compound, symmetry, functional, remark, result
As4 Ga2 Sn1 Zn1, "I4̄2m, #121", PBEsol, -, Hill shear modulus 37.20 GPa; polycrystalline Young's modulus (Hill) 93.65 GPa; elastic stiffness constant C11 98.05 GPa; elastic stiffness constant C12 48.28 GPa; elastic stiffness constant C13 47.48 GPa; elastic stiffness constant C33 99.46 GPa
As1 Ba1 H1 Hg1, "P4/nmm, #129", optB88-vdW, without LO-TO splitting, top zone-centre optical mode 790 cm-1
S1 Te2 Zn3, "P3̄m1, #164", r2SCAN, -, density of states N(E) averaged over approximately E_F ± 0.2 eV 0.300 states/eV per atom
Cd3 Pb1 Se4, "I4̄2m, #121", LAK, -, harmonic mean of the directional hole effective masses 0.911 m₀
Ba1 Ca1 O6 Pd2, "Amm2, #38", HSE06, -, lowest Γ-point phonon frequency excluding acoustic modes (imaginary reported as negative) 100.4 cm-1
LiYS2, I41/amd, r2SCAN, without LO-TO splitting, top zone-centre optical mode 293 cm-1
Ga1 Ge4 Mn4 Zn3, "Amm2, #38", MACE-MPA-0 (machine-learned potential), -, formation energy from the elements -0.08 eV/atom
InAl7N5AsP2, Pm, r2SCAN, without LO-TO splitting, top zone-centre optical mode 726 cm-1